First-principles data

formula & case & theory & remark & Ir–O bond length [angstrom] & shortest Ir–Ir bond [angstrom] & longest Ir-Ir bond distance [angstrom] & d(Ir–C_ads) [angstrom] \\
\hline
p(2×2)-O/Ir(111) (0.25 ML, fcc hollow) & surface Ir atom (bonded to O and 9 Ir, and to C of the adsorbate; 1.0 Å below the adsorbate-free surface's top heavy atom) beside the adsorbed product of the step Ru(EtCp)2 → Ru(EtCp)* + EtCp*, at a coverage of 0.98/nm² & r2SCAN+rVV10 & the product may have lower forms & 2.06 & 2.60 & 2.95 & 2.24 \\